First-principles data

Nb4ZnC2 [Cmcm] / r2SCAN / interband contribution to ε2 at 3 eV 16 / interband contribution to ε2 at 5 eV 11